Simulation summary

Task: estimate the DFT-HSE06 result for a molybdenum dopant on a boron site (Mo_{B}) in zinc-blende boron monophosphide (neutral charge state with 1 unpaired electron) (remark: rough, as its electronic state depends on the k-points; the force constants are rough).
Answer: radial force constant kr between Mo and each of its 4 nearest P neighbours 18.3 eV/Å²